Formula & Space group & Case & Functional & Remark & Mass-weighted atomic displacement between the relaxed -2 and -3 charge states [amu^½ Å] & Maximum atomic displacement between charge states -2 and -3 [angstrom] \\
\hline
4H-SiC & No. 186 & complex of a Si-site vacancy and Sc incorporated on the Si sublattice, at the h site of Si and the k site of Si, spin moment 3 μB in charge state -2 and 2 μB in charge state -3 & DFT-HSE06 & the same atoms are lower as another defect; the spin is unsure; the pair isn't bound at some charges & 1.64 & 0.20 \\